Computed values

* MgPb2TeO6 (Fm-3m), -0.5% biaxial strain in the (001) plane: CHGNet 0.3.0 (machine-learned potential) strain energy 0.365 meV/atom, ⟨σ_∥⟩ (tension positive) -0.910 GPa